First-principles data

formula; space group; method; result
Mo4Nb3Ta4; C2/m, No. 12; DFT (r2SCAN); "ε2^inter(3 eV) 20; ε2^inter(5 eV) 19"
Pt3BiO6; Cmmm, No. 65; DFT (r2SCAN); "ε2^inter(3 eV) 7.3; ε2^inter(5 eV) 7.5"
Sn3In4; R-3m, No. 166; DFT (r2SCAN); "ε2^inter(3 eV) 4.3; ε2^inter(5 eV) 3.2"
Ni2NbTi; P4/mmm, No. 123; DFT (r2SCAN); "ε2^inter(3 eV) 23; ε2^inter(5 eV) 14"
Ru6Ti5Zr; Immm, No. 71; DFT (r2SCAN); "ε2^inter(0.5 eV) 17; ε2^inter(0.75 eV) 21; ε2^inter(1 eV) 20; ε2^inter(1.25 eV) 18; ε2^inter(1.5 eV) 20; ε2^inter(2 eV) 36"
SnNiY; Pnma, No. 62; DFT (r2SCAN); "ε2^inter(0.5 eV) 33; ε2^inter(0.75 eV) 18; ε2^inter(1 eV) 19; ε2^inter(1.25 eV) 18; ε2^inter(1.5 eV) 19; ε2^inter(2 eV) 14"
In2Pd2NiMg5; P4/mbm, No. 127; DFT (r2SCAN); "ε2^inter(3 eV) 8.1; ε2^inter(5 eV) 3.1"
Ga4Al2Sn; P-1; DFT (r2SCAN); "ε2^inter(0.5 eV) 207; ε2^inter(0.75 eV) 142; ε2^inter(1 eV) 106; ε2^inter(1.25 eV) 69; ε2^inter(1.5 eV) 49; ε2^inter(2 eV) 26"
RhNbGe; Pnma, No. 62; DFT (r2SCAN); "ε2^inter(0.5 eV) 57; ε2^inter(0.75 eV) 47; ε2^inter(1 eV) 38; ε2^inter(1.25 eV) 40; ε2^inter(1.5 eV) 37; ε2^inter(2 eV) 29"
La2Mg3Pd2; C2/m; DFT (r2SCAN); "ε2^inter(0.5 eV) 53; ε2^inter(0.75 eV) 44; ε2^inter(1 eV) 35; ε2^inter(1.25 eV) 32; ε2^inter(1.5 eV) 27; ε2^inter(2 eV) 18"
SnAl2Ag8; C2/m, No. 12; DFT (r2SCAN); "ε2^inter(0.5 eV) 70; ε2^inter(0.75 eV) 42; ε2^inter(1 eV) 26; ε2^inter(1.25 eV) 21; ε2^inter(1.5 eV) 15; ε2^inter(2 eV) 13"
La2Pd5Ga; I4mm; DFT (r2SCAN); "ε2^inter(0.5 eV) 36; ε2^inter(0.75 eV) 52; ε2^inter(1 eV) 41; ε2^inter(1.25 eV) 34; ε2^inter(1.5 eV) 22; ε2^inter(2 eV) 16"